Crystal	Symmetry	System	Theory	Remark	Result
Sc₆Au₅Ga (010) surface	Cmmm, No. 65	14.3 Å thick	r2SCAN+SOC	doubtful: it includes the strain energy of another functional's geometry	surface energy per unit area 1.17 J/m²
KNiRhCl₆	P312, No. 149	V_Cl (q = 0), pure-element reservoirs, 27-atom supercell	r²SCAN	doubtful: it includes the strain energy of another functional's geometry	E_form 2.81 eV